DFT-PBEsol run on rutile SnO2, tin vacancy defect next to a germanium atom occupying a tin lattice site, in the lowest form on its migration path (remark: depends on the cell's size; a rival form or path lies close; not checked against measurements) finished: algebraically smallest eigenvalue of Pij, the elastic dipole tensor, in the -4 charge state with EF at the valence-band edge (positive if the crystal expands) = 1.4 eV, intermediate principal value of the elastic dipole tensor (positive = expansive) for charge state -4, Fermi level at the VBM = 1.8 eV, elastic dipole tensor, max. principal value (q = -4, EF at VBM, > 0 for expansion) = 3.2 eV
r2SCAN+rVV10 run on hydroxylated m-ZrO2(-111) slab with 4.5 bridge-bonded OH per nm² of surface, Zr atom (bonded to 4 N, and to 2 O of the surface) of intact adsorbed Zr(NEtMe)4, coverage 0.75 per nm² (remark: a bond of the surface opens) finished: min. Zr-N bond distance = 2.09 angstrom, largest bond length d(Zr–N) = 2.44 angstrom, min. Zr-O bond length (to surface) = 2.19 angstrom, largest Zr(adsorbate)–O(surface) bond distance = 2.28 angstrom, height h above the top non-H atom of the adsorbate-free slab = 1.4 angstrom